First-principles data

## Ca2Ag3Zn [No. 69]
r²SCAN results
CIELAB lightness: 88
CIELAB a* (+ red, − green): -2
b* coordinate in CIELAB colour space: -2
chroma (C*_ab): 3